compound & space group & case & theory & d(H–O) at the defect [angstrom] & H···O distance from the defect H atom to the nearest acceptor it points toward [angstrom] \\
\hline
MgO & Fm-3m & vacancy of Mg next to interstitial H, charge -1, C4v symmetry & PBEsol at r2SCAN's lattice & 0.999 & 2.424 \\
HfSiO4 & I41/amd & Y on Hf's site next to interstitial H, charge 0, C1 symmetry & PBEsol at r2SCAN's lattice & 1.017 & 1.794 \\